1. NbLu12Sb3O28 in C2/m, no. 12: r2SCANh bandgap calculated with spin–orbit coupling (SOC) 4.11 eV, density 9.04 g cm⁻³, energy above the convex hull of competing phases 9 meV per atom
2. rock salt LaAs in Fm-3m, no. 225, (100) surface plane: r2SCAN+rVV10 surface formation energy 0.77 J m-2
3. Ti2CrO5 in C2/c, no. 15: HSE06 computed minimum direct band gap 1.63 eV, density 4.53 g cm⁻³, energy above the convex hull of competing phases 6 meV per atom
4. K2Cs in Fd-3m, no. 227: r2SCAN+rVV10 density 1.30 g cm⁻³, energy above the convex hull of competing phases 5 meV per atom, cohesive energy 0.88 eV/atom, D(EF) 0.79 per eV per atom
5. ZnPtMg in Cmcm, no. 63, (021) surface plane: r2SCAN work function φ 3.92 eV
6. CdKAsO4 in Pnma, no. 62: HSE06 computed minimum direct band gap 3.76 eV
7. ScAsTe3 in P21/m, no. 11: r2SCAN+rVV10 shear modulus 17 GPa, elastic modulus 43 GPa
8. Zn7SrO8 in P3m1, no. 156: r2SCAN mean atomic volume 12.7 Å^3/atom
9. BePt2V in P4/mmm, no. 123, (001) surface plane: RPBE E_ads of CO (RPBE) -0.754 eV
10. AlLaCa in P63/mmc, no. 194, (10-13) surface plane: r2SCAN surface formation energy 0.93 J m-2
11. AuCaAs in P63/mmc, no. 194, H in an interstitial position (H_i): r2SCAN binding energy of a single interstitial H atom -0.78 eV, relaxation volume Ω_rel of an interstitial hydrogen atom 5.4 Å^3, ΔM_tot of the cell on adding one H atom 0.00 Bohr magnetons
12. Ta2Ca3O8 in I41/a, no. 88, (101) surface plane: r2SCAN surface formation energy 0.96 J m-2